Calculations on ordered Si$_{0.5}$Ge$_{0.125}$Sn$_{0.375}$ (No. 160) with DFT-PBEsol yield a calculated energy gap of 0.00 eV.

Calculations on ZnGeTi$_2$O$_6$ (No. 146) (-3% biaxial strain in the (0001) plane, other dimensions held) with HSE03 yield a calculated energy gap of 1.65 eV.